When an In atom (bonded to 5 O; 3.56 Å from the defect) at an O vacancy holding one H (charge +1; as H on metal; the missing O was bonded to 2 In and 1 Ga; nearest metals Ga at 2.0 Å, In at 2.4 Å, In at 2.7 Å, In at 3.1 Å and In at 3.3 Å) in amorphous In-Ga-Zn oxide (In:Ga:Zn = 10:1:1) is calculated with r2SCAN (remark: such values missed their lab check, which had only other elements; a learned potential made the glass; the sign means little, as η is near 1), the indium-115 quadrupolar coupling C_Q is -148 MHz and the η_Q is 0.96.